{"formula": "EuNi2Sb2", "sg": "I4/mmm", "xc": "PBEsol+SOC", "density of states within about 0.2 eV of the Fermi level [states/eV per atom]": 1.297, "largest spin moment on one atom [μB]": 6.464, "largest orbital moment on one atom, in size [μB]": 0.397}
{"formula": "SrMg6Al2", "sg": "P4/mmm", "case": "+1.5% biaxial strain in the (001) plane, other dimensions held", "xc": "DFT (PBEsol)", "remark": "doubtful", "density of states within about 0.2 eV of the Fermi level [states/eV per atom]": 0.399}
{"formula": "infinite-layer SrCuO2", "case": "-1.5% uniaxial strain along [001]", "xc": "HSE06 hybrid DFT", "density of states within about 0.2 eV of the Fermi level [states/eV per atom]": 0.141, "energy relative to the unstrained cell [meV/atom]": 1.568, "uniaxial stress, positive in tension [GPa]": -2.595}
{"formula": "tetragonal TiNi2Pt", "sg": "P4/mmm, No. 123", "case": "+3% biaxial strain in the (001) plane", "xc": "N12", "remark": "doubtful: the average over energy may be far from the value at the Fermi level itself, and can even change the other way", "density of states within about 0.2 eV of the Fermi level [states/eV per atom]": 0.799}
{"formula": "Pd5NiGe4", "sg": "Pm", "xc": "HSE06 hybrid DFT", "density of states within about 0.2 eV of the Fermi level [states/eV per atom]": 0.162}
{"formula": "monoclinic PtPd2Zn6", "sg": "C2/m, No. 12", "case": "-1.5% biaxial strain in the (001) plane", "xc": "vdW-DF-C09", "density of states within about 0.2 eV of the Fermi level [states/eV per atom]": 0.257}
{"formula": "VCo", "sg": "Pm-3m", "case": "-1.5% uniaxial strain along [111]", "xc": "DFT-LDA", "density of states within about 0.2 eV of the Fermi level [states/eV per atom]": 1.512, "mean Fermi velocity [10⁵ m/s]": 2.431, "spin polarisation near the Fermi level [%]": 25.86, "largest spin moment on one atom [μB]": 1.032, "magnetocrystalline anisotropy (positive for an easy axis) [meV/atom]": 0.003, "magnetocrystalline anisotropy per volume (positive for an easy axis) [MJ/m³]": 0.043}
{"formula": "orthorhombic TiV4", "sg": "Fmmm, No. 69", "case": "on the lattice of TiNb4", "xc": "r2SCAN meta-GGA", "density of states within about 0.2 eV of the Fermi level [states/eV per atom]": 1.161, "spin polarisation near the Fermi level [%]": -10.40, "largest spin moment on one atom [μB]": 1.449}